DFT results

orthorhombic ZrSi₂ in Cmcm, germanium substituting for silicon, lowest-energy inequivalent site; r2SCAN (remark: not checked against measurements); Ge impurity formation energy, referenced to bulk Ge and bulk Si 0.07 eV
tetragonal Ti₂N in P4₂/mnm, calcium substituting for titanium, chemical potentials bounded by the elemental phases or spontaneous vacancy formation, competing compounds not considered; RPBE on r2SCAN geometries (remark: not checked against measurements); solution energy of Ca under Ti-rich conditions, relative to bulk Ca 2.95 eV; solution energy of Ca under N-rich conditions, relative to bulk Ca 1.18 eV
amorphous La₂O₃ with one added Co atom, q = +3, E_F = E_g/2 above the VBM, average of the lowest-energy sites of all cells; PBEsol on r2SCAN geometries (remark: not checked against measurements; a learned potential made the glass; charge or spin leaves the guest in some cells; the glass settled further in some cells; this method may prefer other sites); dissolution energy relative to bulk Co 2.30 eV; solution energy relative to a free Co atom -3.52 eV
tetragonal Ti₂CN in I4₁/amd, iridium substituting for nitrogen, ordered alloy; r2SCAN (remark: not checked against measurements); solution energy of Ir relative to bulk Ir and N₂ 7.91 eV
hexagonal Pd₂Si in P-62m, silver substituting for palladium, most stable of the symmetry-inequivalent sites, chemical-potential limits from the pure elements or the onset of spontaneous vacancies, other compounds neglected; optB86b-vdW on r2SCAN geometries (remark: not checked against measurements); solution energy of Ag under Pd-rich conditions, relative to bulk Ag 0.96 eV; solution energy of Ag under Si-rich conditions, relative to bulk Ag -0.05 eV
hexagonal TaB₂ in P6/mmm, platinum substituting for tantalum; r2SCAN (remark: not checked against measurements; the ideal crystal is unstable in this method); Pt impurity formation energy, referenced to bulk Pt and bulk Ta 3.27 eV
amorphous HfAl₂O₅ with one added W atom, q = +5, E_F = E_g/2 above the VBM, average of the lowest-energy sites of all cells; DD-PBE0 on r2SCAN geometries (remark: not checked against measurements; a learned potential made the glass); solution energy relative to a free W atom -5.67 eV
tetragonal Al₃Ru₂ in I4/mmm, scandium substituting for ruthenium, chemical potentials bounded by the elemental phases or spontaneous vacancy formation, competing compounds not considered; r2SCAN (remark: not checked against measurements); solution energy of Sc under Ru-rich conditions, relative to bulk Sc 1.41 eV; solution energy of Sc under Al-rich conditions, relative to bulk Sc -0.50 eV